DFT results

Crystal	Case	Functional	Remark	Result
amorphous In-Ga-Zn oxide (In:Ga:Zn = 5:1:3)	In atom (bonded to 5 O; to 4 O without the defect; 3.76 Å from the defect) at an O vacancy holding one H (charge -1; as H on metal; the missing O was bonded to 4 In; nearest metals In at 1.8 Å, In at 1.9 Å, In at 2.1 Å, In at 2.8 Å and Ga at 3.7 Å)	HSE06 on r2SCAN geometries	such values missed their lab check, which had only other elements; a learned potential made the glass; it may ionize in a larger cell; metals trap two of the electrons, and in HSE06 such forms are almost never as stable as charge +1	¹¹⁵In quadrupolar coupling constant C_Q 210 MHz
monoclinic ZrO2	defect pair of C on the O site and Si on the Zr site, charge +1, spin 1/2, on the O site with 4 Zr at a mean 2.21 Å, about C1 symmetry, nucleus: O with 3 Zr at 2.07 to 2.14 Å, 2.74 Å from the atom with the most spin	HSE06	this charge is never the stable one	isotropic ¹⁷O hyperfine constant A_iso -14.1 MHz; ¹⁷O anisotropic HFCC A_aniso (A∥ = A_iso + 2A_aniso) -3.40 MHz; ¹⁷O quadrupolar coupling constant CQ -1.05 MHz; nuclear quadrupole coupling asymmetry η 0.64; Voronoi spin population of the atom 0.024 electrons; spin-up minus spin-down s occupation in the atom's PAW sphere 0.002 electrons
a shorted capacitor of polar (Pca21) Hf0.5Zr0.5O2 (001) between Ti-ended TiN(111) electrodes	8 cation planes thick, ordered alloy, rock-salt TiN strained to fit the film, abrupt single-domain model, polarization counted from cubic fluorite, with Hf in place of all the outermost cations at its top interface, polarized toward the top interface	r2SCAN+rVV10	the same calculation in HSE06 missed its lab check	electron SBH at the interface on the tail side of the polarization vector 0.91 eV; conduction-band offset from the electrode Fermi level (P toward the interface) 0.99 eV; φBp at the interface where P points from the electrode into the film 3.72 eV; hole barrier height for polarization directed toward the interface 3.64 eV
the reaction Ni(CH2CHCH2)* + O* → Ni(CH2CHCH)* + OH* on Ni(111)	-	harmonic transition-state theory on optB88-vdW//rev-vdW-DF2	the same calculation in rev-vdW-DF2 missed its lab check on barriers	log10 of the forward rate constant in s⁻¹ at 200 °C, per site at unit coverages -1.3; log10 of the forward rate constant in s⁻¹ at 300 °C, per site at unit coverages 1.0; log10 of the forward rate constant in s⁻¹ at 400 °C, per site at unit coverages 2.6; log₁₀(k_−1/s⁻¹), reverse step, per site with θ = 1 for each reacting adsorbate, T = 300 °C 4.0
[Rh(H2O)6]³⁺(aq) + C2H8N2(aq) ⇌ [Rh(C2H8N2)(H2O)4]³⁺(aq) + 2 H2O	ligand, in any protonation state: ethylenediamine	r2SCAN-D4/SMD//B3LYP-D4 with no outer waters	the same calculation in ωB97M-V/SMD missed its lab check; the method's mean absolute error on like measurements is 10.1 log units	log₁₀ K_bind (25 °C) 33.8
amorphous HfO2 with 6.7 OH per nm²	C atom (in C7H12HfNO; bonded to H, 2 C and Hf; one of 5 alike) of the adsorbed product of the step O-Hf(C5H5)(NMe2)2* + H2O → O-Hf(C5H5)(NMe2)(OH)* + HNMe2 (earlier: HfCp(NMe2)3 binds at O-H and loses NMe2 as HNMe2), coverage 0.84 per nm²	HSE06 ΔSCF on r2SCAN+rVV10 geometries	its lab check passed, but had no case like this; one small patch, and a learned potential made the glass; the product may have lower forms	C 1s binding energy (referenced to the vacuum level of the adsorbate-free surface, calibrated to one measured line) 289.40 eV
bare Al(111) surface	C atom (in CO; bonded to O, and to Al of the surface) of the adsorbed product of the step W(CO)6 → W(CO)5* + CO*, at a coverage of 0.91/nm²	PBEsol ΔSCF on r2SCAN+rVV10 geometries	its lab check passed, but had no case like this; the product may have lower forms	C 1s binding energy (referenced to the Fermi level, calibrated to one measured line) 285.85 eV
β-Si3N4	defect pair of C on the N site and a missing N atom, 3-fold Si-coordinated N site (mean distance 1.73 Å) and 3-fold Si-coordinated N site (mean distance 1.74 Å), total magnetic moment 0 μB for q = 0 and 1 μB for q = -1	DD-r2SCAN + one-dimensional multiphonon theory with HSE06 coupling	one vibration describes it poorly; from an extrapolated curve; such values missed their lab check badly, and real capture can be far faster	direct multiphonon electron capture cross-section at room temperature, charge state 0 5.1e-18 cm²
β-Ga2O3	defect pair of Be on the Ga site and a missing O atom, Ga site: 4-fold O coordination, mean distance 1.84 Å, O site: 3-fold Ga coordination, mean distance 1.91 Å, net moment 1 μB (q = 0) and 0 μB (q = -1), metastable geometry for q = -1	r2SCAN + one-dimensional multiphonon theory with HSE06 coupling	one charge is never the lowest (negative U); from an extrapolated curve; such values missed their lab check badly, and real capture can be far faster	direct multiphonon electron capture cross-section at room temperature, charge state 0 1.3e-18 cm²
free-standing (111) slab of monoclinic (P21/c) ZrO2 with 6 cation layers	bare film, 1 Zr replaced by Si per 49 Å², dopants in the central layers	PBEsol on r2SCAN+rVV10 geometries	not checked against measurements	energy to dissolve Si, consuming low cristobalite and producing monoclinic ZrO2 2.014 eV per Si; doping-induced change in vacuum-level offset (absolute value) 0.37 eV
initially bare Nb(110), after adsorbing 26.1 F per nm²	reaction 1/2 F2(g) → F(surface), 0.92 nm² cell	r2SCAN+rVV10	this method missed its lab check; a rebuilt layer, which a real surface needn't reach	mean energy of reaction for building up this coverage from zero -4.48 eV; mean reaction energy between 19.5 nm⁻² and this coverage -3.95 eV
wurtzite ZnO	defect pair of Ag on the Zn site and Li in an interstitial position, charge 0, Cs symmetry, local vibrational mode: the 5th highest of 6, mostly of atoms other than the defect's Li, in a phonon gap	r2SCAN	its lab check passed, but had no case like this	harmonic wavenumber shift Δν for ¹⁸O-for-¹⁶O substitution at one oxygen atom 1.83 Å from the defect's lithium -9.8 cm-1